[r²SCAN] delta-YH2 (Fm-3m) (remark: without LO-TO splitting): ω_max(Γ) = 1129 cm^-1
[PBE] Er2CrZn8 (P4/mmm, no. 123): V/N = 18.8 Å^3/atom
[r²SCAN] PtNiCu4Ga4 (P4mm, no. 99) (remark: doubtful: the k-mesh, or the interpolation on it, may be too coarse): density of states within about 0.2 eV of the Fermi energy = 0.409 states/eV per atom
[r2SCAN+SOC] AlLa (Pm-3m, no. 221): V/N = 27.7 Å^3/atom